DFT results

crystal & symmetry & functional & K$_0$ [GPa] \\
\hline
MoRu$_7$ & P$\bar{6}$m2, No. 187 & r²SCAN & 329 \\
AlAs$_3$Ni$_4$ & P$\bar{6}$m2, No. 187 & r²SCAN & 149 \\